Simulation summary

Formula & Symmetry & System & Theory & Result \\
\hline
Ni$_3$AgAl$_4$ (110) & P4/mmm & 4.1 Å slab & PBEsol+DMFT & largest lasting moment of a d shell in the paramagnet 0.064 μB; largest instantaneous moment of a d shell 0.951 μB; mass enhancement of the quasiparticles 1.166 \\
MoOCl$_3$ (molybdenum oxytrichloride) & C2 & - & PBEsol+DMFT & largest lasting moment of a d shell in the paramagnet 0.867 μB; largest instantaneous moment of a d shell 1.713 μB \\
Y$_7$Ni$_2$Se$_2$ & Imm2 & - & PBEsol+DMFT & largest lasting moment of a d shell in the paramagnet 0.015 μB; largest instantaneous moment of a d shell 1.035 μB; mass enhancement of the quasiparticles 1.032 \\
Ba$_3$LaFe$_2$O$_9$ & P-3m1 & neutral barium vacancy defect (9-fold site), supercell of 30 atoms & PBEsol+DMFT & largest lasting moment of a d shell in the paramagnet 2.994 μB; largest instantaneous moment of a d shell 3.244 μB \\
K2MnCl4Br2 & I4/mmm & - & PBEsol+DMFT & largest lasting moment of a d shell in the paramagnet 3.298 μB; largest instantaneous moment of a d shell 3.505 μB \\
V$_6$AlSn & Pm-3 & - & PBEsol+DMFT & largest lasting moment of a d shell in the paramagnet 0.435 μB; largest instantaneous moment of a d shell 1.951 μB \\
Ba3FeBi2O9 & P-3m1 & neutral O vacancy (next to 2 Bi), 30-atom cell & PBEsol+DMFT & largest lasting moment of a d shell in the paramagnet 4.058 μB; largest instantaneous moment of a d shell 4.171 μB \\
Ti$_3$VFe$_4$ & P4/mmm & - & PBEsol+DMFT & largest lasting moment of a d shell in the paramagnet 0.393 μB; largest instantaneous moment of a d shell 1.861 μB; mass enhancement of the quasiparticles 1.478 \\